First-principles data

Formula & Symmetry & System & Functional & Result \\
\hline
AsIn4P3 & P3m1 & - & GGA-PBEsol & θ_D from elastic constants 275.1 K \\
Mo4NbW & Cmmm & - & SevenNet-l3i5 (machine-learned potential) & Voigt–Reuss–Hill shear modulus 50.92 GPa; Hill Young's modulus E_H 143.3 GPa; Poisson's ratio (Hill) 0.407; polycrystalline longitudinal sound velocity 5.379 km s⁻¹; v_t (polycrystal) 2.130 km s⁻¹; θ_D from elastic constants 283.5 K \\
MgPd2Zr & Fm-3m & - & LDA & density of states within about 0.2 eV of the Fermi energy 0.654 states/eV per atom; average electron speed at the Fermi level 5.098 10⁵ m/s \\
Ga3HfRh6Zr2 & Immm & at a pressure of 5 GPa & GGA-PBEsol & computed bandgap energy 0.00 eV \\